Ti₂Pt₂GeSi in R3m, no. 160, -1% biaxial strain in the (0001) plane / DFT (r2SCAN) / cell volume per atom: 17.0 Å³/atom
Zr₃Ir₆Fe₂Co in C2/m, no. 12 / hybrid DFT (HSE06) (remark: doubtful: the cell isn't fully relaxed) / electronic DOS in a window of about ±0.4 eV centered on the Fermi energy: 0.287 states/eV per atom / spin polarisation near the Fermi level: -57.22 % / maximum local spin moment: 3.588 μB / ΔE_mix vs. P4/mmm ZrIr₂Co and P4/mmm ZrIr₂Fe: -93.84 meV/atom
Pd₅Pt in Cmmm, no. 65 / r²SCAN+rVV10 / electronic DOS in a window of about ±0.2 eV centered on the Fermi energy: 1.911 states/eV per atom
MgHfCoGa in F4̄3m, no. 216 / DFT (r2SCAN) (remark: doubtful: a missing or small moment may come from starting with too little spin, or none) / cell volume per atom: 15.7 Å³/atom
NaO₃ in P2₁, no. 4, +1% uniaxial strain along [001] / DFT (PBEsol) / electronic DOS in a window of about ±0.2 eV centered on the Fermi energy: 1.157 states/eV per atom
HfNi2As2 in P-3m1 / r²SCAN+rVV10 / ΔH_f: -0.64 eV per atom
BiTaO₄ in C2/c, no. 15 / DFT (PBEsol) / ΔH_f: -2.26 eV per atom
RbCdP in P6̄m2, no. 187 / PET-OMat-S (machine-learned potential) / shear modulus (VRH average): 17.06 GPa / Hill Young's modulus E_H: 42.28 GPa / C11: 76.32 GPa / C12: 25.36 GPa / C13: 6.33 GPa / C33: 37.07 GPa